formula & symmetry & case & observed & method & remark & formation energy [eV/atom] \\
\hline
Cu4Au & I4/mmm & - & - & vdW-DF3-opt2 & doubtful: it includes the strain energy of another functional's geometry & 0.01 \\
Cu3AsS3Se & Aem2 & - & - & HSE06 hybrid DFT & doubtful: it includes the strain energy of another functional's geometry & -0.27 \\
Rb2GeClBr3 & Immm & - & - & r2SCAN meta-GGA & - & -1.56 \\
Ru3Ti3Si2Ge & P-6 & - & - & MACE-MPA-0 (machine-learned potential) & doubtful: it relaxed to a cell whose proportions differ from the given one's by over 8% & -0.81 \\
In4Fe3 & C2/m & - & - & r2SCAN meta-GGA & - & 0.19 \\
CrMo2WC4 & Imm2 & Imm2 ordered phase, 44% dissimilar pairs & - & r2SCAN meta-GGA & - & -0.09 \\
InRhZrMg & F-43m & - & - & DFT (PBEsol) & - & -0.50 \\
Sc3SiCP2N & Pm & - & - & HSE06 hybrid DFT & doubtful: it includes the strain energy of another functional's geometry & -1.01 \\
Zn2Ni4ZrGe & P4/mmm & - & - & HSE06 hybrid DFT & - & -0.31 \\
GaSiTe3 & C2/m & - & - & rev-vdW-DF2 & - & -0.12 \\
Cu2Pt3 & R-3m & - & - & r2SCAN meta-GGA & - & -0.15 \\
Pb4GeS5 & I4 & - & - & DFT-LDA & doubtful: it includes the strain energy of another functional's geometry & -0.60 \\
HfGe2SSe5 & Cm & - & - & DFT-LDA & doubtful: it includes the strain energy of another functional's geometry & -0.49 \\
ZnKRbS & F-43m & - & - & MS-B86bl & - & -0.41 \\
MnTe2 (manganese ditelluride) & R-3m & - & MnTe2 (Pa-3): formation enthalpy -30 kcal/mol, or -0.434 eV/atom (298 K) & DFT-LDA & doubtful: it includes the strain energy of another functional's geometry & -0.01 \\
Nb2Ti2CN & P3m1 & - & - & r2SCAN meta-GGA & - & -0.96 \\
Sn2GeSiP4 & I-4 & - & - & DFT (PBEsol) & - & 0.07 \\
Ga2Ag2STe3 & Pm & P1 ordered phase, 50% dissimilar pairs & - & DFT (PBEsol) & - & -0.19 \\
RuNbTi2N4 & P-6m2 & - & - & HSE06 hybrid DFT & - & -0.85 \\
TiPtGeSi & P4mm & - & - & r2SCAN meta-GGA & - & -0.43 \\
CuFe7 & Fm-3m & - & - & DFT (PBEsol) & doubtful & 0.11 \\
Ag3BiSe4 & Pmn21 & - & - & DFT (PBEsol) & - & -0.02 \\
InCr & Fd-3m & - & - & HSE06 hybrid DFT & - & 0.07 \\
Cd3ZnSeTe3 & P3m1 & - & - & HSE06 hybrid DFT & - & -0.62 \\
Pt2ZrSe6 & C2/m & - & - & HSE06 hybrid DFT & doubtful: it includes the strain energy of another functional's geometry & -0.80 \\
WTaN2 & P-3m1 & - & - & DFT (PBEsol) & - & -0.77 \\
Y4Zn2Al & R-3m & - & - & AM05 & doubtful: it includes the strain energy of another functional's geometry & -0.20 \\
Al6PtCoRh4 & P4/mmm & - & - & DFT-LDA & doubtful: it includes the strain energy of another functional's geometry & -1.00 \\
CuCr2N & Pmmn & - & - & HSE06 hybrid DFT & doubtful: it includes the strain energy of another functional's geometry & 0.51 \\
Mo2SSe3 & P-1 & - & - & rMS-RPBEl & doubtful: it includes the strain energy of another functional's geometry & -0.50 \\
MnV2 & P-3m1 & - & - & r²SCAN-L & doubtful: it includes the strain energy of another functional's geometry & -0.20 \\
cubic double perovskite lead scandium niobate & - & - & - & SevenNet-0 (machine-learned potential) & - & -2.27 \\